At the RPBE ΔSCF on r2SCAN+rVV10 geometries level, a surface Rh atom (bonded to 9 Rh, and to Si of the adsorbate; 0.1 Å above the adsorbate-free surface's top heavy atom) beside reacted SiH3 (split into SiH (on Rh) and 2 × H (on Rh)) on bare Rh(111) (coverage 1.01 per nm²) (remark: its lab check passed, but had no case like this; other products may be lower) shows a core-level Rh 3d5/2 binding energy (from the Fermi level, calibrated to one measured line) of 306.96 eV and a core-level Rh 3d5/2 binding-energy shift (relative to the substrate's own line) of -0.26 eV.